According to DFT (r2SCAN), an ordered alloy with Al on 1 of 16 Mo sites in Mo [Im-3m] (Mo15Al (Pm-3m), neutral cell) (remark: good to about 1 Å³) has a volume change per Al atom (from the pure host) of -1.3 Å³.